Calculated properties

acetylacetone (enol) adsorbed on θ-TaN(0001), with a full layer of NH in the places of the next N, coverage 1.12 per nm², intact / r2SCAN+rVV10 (remark: an idealized termination) / d$_{min}$(H_ads···Ta_surf), nonbonded 3.43 angstrom
gas-phase dissociative ionization e⁻ + SbMe2(NHMe) → SbMe2⁺ + NHMe + 2 e⁻ / ωB97M-V//ωB97X-D3(BJ) (remark: not checked against measurements) / thermodynamic threshold energy at 0 K 9.95 eV
In-Ga-O in the amorphous phase (In:Ga at. ratio 1:1), O atom (bonded to 2 In and 1 Ga; 3.07 Å from the defect) at an O vacancy (charge 0; the missing O was bonded to 4 In; nearest metals In at 1.7 Å, In at 2.1 Å, In at 2.5 Å, In at 2.6 Å and Ga at 3.8 Å) / r2SCAN meta-GGA (remark: such values missed their lab check; a learned potential made the glass; includes a lasting rearrangement of the glass) / ¹⁷O quadrupolar coupling constant C_Q 4.13 MHz / EFG asymmetry parameter η 0.28
amorphous In-Ga-Zn oxide (In:Ga:Zn = 2:1:3), Zn atom (neighbours O at 1.98, 2.00 and 2.02 Å; H at 1.59 Å; nearest metal In at 2.87 Å; 1.59 Å from the defect) at an O vacancy holding one H (charge +1; as H on metal; the missing O was bonded to 1 In and 2 Zn; nearest metals Zn at 2.0 Å, Zn at 2.2 Å, In at 2.5 Å, Zn at 3.0 Å and In at 3.1 Å) / HSE06 ΔSCF on r2SCAN geometries (remark: not checked against measurements; a learned potential made the glass; without the cell's charged background, about 0.2 eV higher per unit of positive charge) / ΔE$_{B}$(Zn 2p) with respect to the pristine-film Zn average 0.45 eV
reaction Sc(Cp)* + H* → Sc* + CpH* on Sc/Si-terminated ScSi(010) (axes c < a < b) / harmonic transition-state theory on r2SCAN+rVV10//rev-vdW-DF2 (remark: the same calculation in rev-vdW-DF2 missed its lab check on barriers; the program warned about an electronic state; the saddle is only one stage's, and another may be higher; DFT didn't follow the whole path) / log10(k$_{f}$/s⁻¹) at 200 °C, per site at unit coverages -12.4 / log10(k$_{f}$/s⁻¹) at 300 °C, per site at unit coverages -8.0 / log10(k$_{f}$/s⁻¹) at 400 °C, per site at unit coverages -4.9 / log10 of the backward rate constant in site⁻¹ s⁻¹ at 300 °C and unit coverages 10.5
reaction Ir(EtCp)(cod)* → Ir(cod)* + (EtCp)* on Ir(111) precovered with 5.6 NH per nm², 1.61 nm² cell, cod: 1,5-cyclooctadiene / harmonic transition-state theory on r2SCAN+rVV10//rev-vdW-DF2 (remark: the same calculation in rev-vdW-DF2 missed its lab check on clean surfaces' barriers; the layer has a lower arrangement that the search missed; the layer rearranges into a higher form than its reference, and a lower one may exist; the search may have missed a lower arrangement of the layer; the path may rise further; only an estimate, as no saddle converged; may be too fast, as any rise to the separated fragments isn't counted) / log10(k$_{f}$/s⁻¹) at 200 °C -8.7 / log10(k$_{f}$/s⁻¹) at 300 °C -5.0 / log10(k$_{f}$/s⁻¹) at 400 °C -2.4 / log₁₀ of the reaction probability per gas-surface collision at 300 °C, without blocking by the layer -11.5
amorphous InGaZnO4 of low density (4.75 g/cm³), Ga atom (bonded to 4 O; 3.56 Å from the defect) at interstitial H (charge -1; as a hydroxyl; nearest metals Zn at 2.5 Å, Zn at 2.5 Å, Zn at 3.2 Å, Ga at 3.6 Å and In at 3.6 Å) / LAK on r2SCAN geometries (remark: such values missed their lab check; a learned potential made the glass; metals trap two of the electrons, and in HSE06 such forms are almost never as stable as charge +1; the sign means little, as η is near 1) / ⁷¹Ga quadrupolar coupling constant C_Q -13.7 MHz
YAG (Y3Al5O12) (space group Ia-3d), Ru on Y's site / DD-RSH-CAM (remark: the carriers may be the host's own; a charge may not be stable; a further charge may be stable) / upper limit of the stable charge-state range 3 e / lower limit of the stable charge states -3 e
Cp adsorbed on Al/Co-terminated CoAl(110) / optB88-vdW//rev-vdW-DF2 (remark: the same calculation in rev-vdW-DF2 missed its lab check) / formation energy referenced to gas-phase CH$_{4}$ and H$_{2}$ 4.77 eV
aqueous-phase [Co(C$_{6}$H$_{5}$O$_{2}$)(H$_{2}$O)$_{4}$]+, octahedral, quartet, ligand bound by 1 phenolic O and 1 phenolic OH, protonated at coordinated phenolic O; ligand, in any protonation state: catecholate / ωB97M-V/SMD//B3LYP-D4 with no outer waters / energy of the highest occupied molecular orbital -7.805 eV / lowest virtual orbital energy ε$_{L}$ (possibly a diffuse state) 0.483 eV / solvation energy from a continuum solvent model -342.1 kJ mol⁻¹ / dipole moment μ about the centre of mass 13.79 D
reaction SiH$_{3}$SiH$_{2}$* → SiH$_{3}$* + SiH$_{2}$* on Si-terminated PtSi(011) (axes b < a < c) / r2SCAN+rVV10//rev-vdW-DF2 (remark: the same calculation in rev-vdW-DF2 missed its lab check) / activation barrier relative to the adsorbed reactant 0.79 eV
bare NiAl(110), Si atom (in H7NSi3; bonded to 2 H and N, and to 2 Ni and Al of the surface) of reacted trisilylamine (split into H7NSi3 (on Al and Ni) and 2 × H (on Ni)), coverage 1.08 per nm² / r2SCAN ΔSCF on r2SCAN+rVV10 geometries (remark: not checked against measurements; other products may be lower) / Si 2p3/2 core-level shift (CLS) referenced to Si coordinated by 3 H and N in gas-phase SiH$_{3}$(NSi$_{2}$H$_{6}$), aligned to the vacuum level by adding the adsorbate-free surface's work function -2.02 eV / initial-state part of the Si 2p3/2 shift (relative to Si bonded to 3 H and N in gaseous SiH3(NSi2H6), after adding the adsorbate-free surface's work function) 1.18 eV / final-state (screening) part of the Si 2p3/2 shift (relative to Si bonded to 3 H and N in gaseous SiH3(NSi2H6), after adding the adsorbate-free surface's work function) -3.20 eV